Calculated properties

| Crystal | Symmetry | Case | Theory | Result |
|---|---|---|---|---|
| Hf3AsN | Cmcm, No. 63 | - | DFT (r2SCAN) | net magnetic moment μ 0.00 μB per atom |
| HfZrO4 (HZO) | P21, No. 4 | - | DFT (r2SCAN) | net magnetic moment μ 0.00 μB per atom |
| CuHf2Si2 | C2/m, No. 12 | - | DFT (r2SCAN) | modulus of rigidity 101 GPa; elastic modulus (E) 250 GPa |
| AgCuZnSnTe4 | I-4 | (112) surface | r²SCAN+rVV10 | surface energy γ 0.47 J m-2 |